{"compound": "Fe", "space_group": "Im-3m", "system": "-0.8% biaxial strain in the (001) plane", "measured": "unstrained Fe (Im-3m): ordered moment = 2.18 μB (for Fe, net of 3d and 4s parts, neutron diffraction)", "method": "WC", "density of states within about 0.2 eV of the Fermi level [states/eV per atom]": 0.923, "mean Fermi velocity [10⁵ m/s]": 4.429, "spin polarisation near the Fermi level [%]": 37.58, "largest spin moment on one atom [μB]": 2.027}